At the r2SCAN+rVV10//rev-vdW-DF2 level, the SiH2CH3 adsorbate on the Si termination of NiSi2(111) with an existing CH3 adlayer (5.2 CH3 nm⁻²) (cell cross-section 1.15 nm^2) (remark: the same calculation in rev-vdW-DF2 missed its lab check on clean surfaces) shows an energy of formation from CH4(g), SiH4(g) and H2(g) of -0.33 eV and a change in adsorbate binding energy from the clean surface (positive = weakened, negative = strengthened) of 0.25 eV.
According to r2SCAN+rVV10//rev-vdW-DF2, AlH(CH3) adsorbed on Al/Ir-terminated IrAl(110) precovered with 2.9 CH2CHCH2 per nm² (1.02 nm² cell) (remark: the same calculation in rev-vdW-DF2 missed its lab check on clean surfaces; a bond is so stretched that an adsorbate may be little more than its pieces) has an energy of formation from Al(s) and CH4(g) of -1.96 eV and a change in adsorbate binding energy from the clean surface (positive = weakened, negative = strengthened) of 0.15 eV.